First-principles data

According to r2SCAN+rVV10, a surface Rh atom (bonded to 9 Rh, and to 2 C of the adsorbate; 0.2 Å above the adsorbate-free surface's top heavy atom; one of 2 alike) beside reacted dicobalt hexacarbonyl tert-butylacetylene (split into C10H10Co2O4 (on Rh) and 2 × CO (on Rh)) on bare Rh(111) (coverage 1.01 per nm²) (remark: other products may be lower) has a shortest bond length Rh-Rh of 2.66 Å, a longest bond length Rh-Rh of 2.78 Å and a bond length Rh-C (to the adsorbate) of 2.12 Å.